Crystal & Symmetry & Theory & Result \\
\hline
Cu1 O4 Pt1 & #14 & r²SCAN & total magnetic moment per atom 0.17 μB per atom \\
B1 Pd1 V1 & #63 & r²SCAN & atomic volume 11.0 Å³ per atom \\
Ag1 Ba2 Pd4 Sn3 & #115 & r²SCAN & ΔH$_f$ -0.66 eV per atom \\
Al1 Cs1 O8 Se2 & #12 & r²SCAN & atomic volume 16.0 Å³ per atom \\
Bi1 N1 Sb1 Sc4 & #63 & r²SCAN & number of 5s electrons per antimony atom in filled states 1.6; occupied Sb 5s band center relative to the Fermi level -10.36 eV; number of 5p electrons per antimony atom in filled states 4.0; occupied Sb 5p band center relative to the Fermi level -3.51 eV; number of 2p electrons per nitrogen atom in filled states 4.2; occupied N 2p band center relative to the Fermi level -4.70 eV \\
Co1 Ni1 O6 Y2 & #14 & HSE06 & calculated E$_g$ (direct) 2.07 eV \\
Ba1 Cr2 Fe1 O8 & #2 & r2SCAN+U & electron band mass 16.00 m₀ \\
Hf1 Rb3 S8 Sc3 & #166 & HSE06 & calculated E$_g$ (direct) 2.50 eV; calculated E$_g$^SOC 2.45 eV; calculated spin-orbit-corrected direct band-gap energy 2.45 eV \\
As1 Ba2 Mg1 P1 & #36 & r2SCAN+rVV10 & C$_{44}$ 20.8 GPa; C$_{55}$ 32.7 GPa; C$_{66}$ 30.4 GPa \\
Fe2 Mg1 Pd8 & #12 & r²SCAN & C$_{44}$ 78.4 GPa; C$_{55}$ 37.6 GPa; C$_{66}$ 78.7 GPa; C$_{15}$ -18.3 GPa; C$_{25}$ 8.4 GPa; C$_{35}$ 17.6 GPa \\
In2 Sr3 Zn3 & #63 & r²SCAN & C$_{44}$ 19.7 GPa; C$_{55}$ 19.6 GPa; C$_{66}$ 21.6 GPa \\
C18H22CuN4O8S2 & P-1 & HSE06 & calculated band gap 2.50 eV \\